Computed values

- Pd2Y5Te2 in No. 64: r2SCAN+rVV10 Y 4d projected DOS at the Fermi level (states/eV per Y atom) 1.15, Pd 4d projected DOS at the Fermi level (states/eV per Pd atom) 0.13, Te 5s projected DOS at the Fermi level (states/eV per Te atom) 0.018, Te 5p projected DOS at the Fermi level (states/eV per Te atom) 0.091
- Ga4IrRh2 in No. 65: r²SCAN Rh 4d projected DOS at the Fermi level (states/eV per Rh atom) 0.52, Ir 5d projected DOS at the Fermi level (states/eV per Ir atom) 0.40, Ga 4s projected DOS at the Fermi level (states/eV per Ga atom) 0.032, Ga 4p projected DOS at the Fermi level (states/eV per Ga atom) 0.23
- Y6O in No. 62: r²SCAN Y 4d projected DOS at the Fermi level (states/eV per Y atom) 0.76, O 2p projected DOS at the Fermi level (states/eV per O atom) 0.039
- HgRu2Ce6 in No. 12: r²SCAN Ce 5d projected DOS at the Fermi level (states/eV per Ce atom) 0.57, Ce 4f projected DOS at the Fermi level (states/eV per Ce atom) 1.55, Ru 4d projected DOS at the Fermi level (states/eV per Ru atom) 0.19, Hg 5d projected DOS at the Fermi level (states/eV per Hg atom) 0.028